Calculated properties

- cristobalite-type BAsO₄, +3% uniaxial strain along [110]: DFT-PBE E_strain 2.029 meV/atom, tension-positive uniaxial stress 2.138 GPa
- Li₂Si₂O₅ [Ccc2, #37], +3% biaxial strain in the (001) plane: PET-MAD-S 1.6 (machine-learned potential) E_strain 11.07 meV/atom, average in-plane stress (tensile positive) 5.062 GPa
- SnSi₁₁ [R3, #146], +3% biaxial strain in the (0001) plane: GFN1-xTB (tight binding) E_strain 20.83 meV/atom, average in-plane stress (tensile positive) 4.626 GPa
- Al₃P₂As [P3m1, #156], -3.6% biaxial strain in the (0001) plane, other dimensions held: PW91 E_strain 36.62 meV/atom, average in-plane stress (tensile positive) -8.076 GPa
- AlRhLi₂ [F4̄3m, #216], +1.2% uniaxial strain along [110]: MACE-MPA-0 (machine-learned potential) E_strain 0.689 meV/atom, tension-positive uniaxial stress 1.368 GPa
- SnSi₇ [Pm, #6], +1.5% biaxial strain in the (100) plane, other dimensions held: PET-OMat-S (machine-learned potential) E_strain 5.912 meV/atom, average in-plane stress (tensile positive) 2.778 GPa
- bazirite (ZrBaSi₃O₉), -4.5% biaxial strain in the (0001) plane, other dimensions held: rigid-ion Morse (force field) E_strain 43.37 meV/atom, average in-plane stress (tensile positive) -11.74 GPa
- IrPd2NiGe2 [P-4m2], +1.6% uniaxial strain along [001]: PET-MAD-S 1.6 (machine-learned potential) E_strain 2.763 meV/atom, tension-positive uniaxial stress 3.677 GPa